{"formula": "ruthenium silicide (Ru3Si)", "sg": "P4/mmm", "case": "(100)-oriented surface, terminated by a half layer of Ru, with RuSi beneath", "xc": "r²SCAN", "surface energy [J/m²]": 2.83}
{"formula": "lanthanum tantalum oxide (LaTa3O9)", "sg": "Pnma", "case": "(100)-oriented surface, Ta2O3-terminated, with O beneath", "xc": "r²SCAN", "surface energy [J/m²]": 1.36}
{"formula": "Co2B2O5", "sg": "P-1", "case": "(10-1)-oriented surface, O-terminated, with CoB beneath", "xc": "r²SCAN+U", "surface energy [J/m²]": 0.68}
{"formula": "BaIrZnGa2", "sg": "P4/mmm", "case": "(101) surface, ending in half a plane of ZnGa over BaIrGa", "xc": "r²SCAN", "surface energy [J/m²]": 1.05}